First-principles data

phonons alone in PBEsol, at 300 K gives ScCuBe4 (#65) a mean free path of electrons at 300 K of 9.6 nm.